Simulation summary

Formula  Case  Functional  Remark  C_Q(⁷¹Ga) [MHz]
low-density amorphous InGaZnO4 (5.24 g/cm³)  Ga atom (bonded to 4 O; 3.97 Å from the defect) at an O vacancy (charge 0; the missing O was bonded to 2 In and 2 Zn; nearest metals In at 1.7 Å, Zn at 1.9 Å, In at 2.1 Å, Zn at 2.1 Å and Ga at 3.4 Å)  LAK on r²SCAN geometries  such values missed their lab check; a learned potential made the glass  15.9